Simulation summary

crystal; space group; case; method; B–Se nearest-neighbour bond length for charge +3 [angstrom]; B–Zn nearest-neighbour bond length for charge +1 [angstrom]; B–Se nearest-neighbour bond length for charge 0 [angstrom]; B–Se nearest-neighbour bond length for charge -1 [angstrom]
ordered Mg0.25Zn0.75Se; P-43m; interstitial boron (B_{i}), ordered alloy; r2SCAN meta-GGA; 1.98; 1.96; 1.88; 1.94